TiFe4Rh in F-43m by r2SCAN -> net spin moment 1.7 μB/atom
orthorhombic Ba14SrIr in Imm2, #44 by r2SCAN -> net spin moment 0.0 μB/atom
monoclinic Co2PdPt6 in C2/m, #12 by r2SCAN -> net spin moment 0.7 μB/atom
rhombohedral AgAl3(BO3)4 in R32, #155 by r2SCAN -> net spin moment 0.1 μB/atom
orthorhombic Ni2IrCu in Cmmm, #65 by r2SCAN -> net spin moment 0.3 μB/atom
orthorhombic La2Fe5C4 in Fmmm, #69 by r2SCAN -> net spin moment 0.3 μB/atom
tetragonal YU2N2S3 in I4/mmm, #139 by r2SCAN -> net spin moment 0.4 μB/atom
hexagonal Nb2Ni3Ge in P63/mmc, #194 by r2SCAN -> net spin moment 0.5 μB/atom
CaCu5-type GdFe5 in P6/mmm, #191 by r2SCAN -> net spin moment 0.8 μB/atom; vs experimental value: saturation moment per atom = 0.833 μB (hexagonal)
orthorhombic Fe5Sb4 in Imm2, #44 by r2SCAN -> net spin moment 1.3 μB/atom
Bi2HgIrO8 in Cmmm by r2SCAN -> net spin moment 0.0 μB/atom
orthorhombic BiCu2O2(PO4) in Pnma, #62 by r2SCAN -> net spin moment 0.0 μB/atom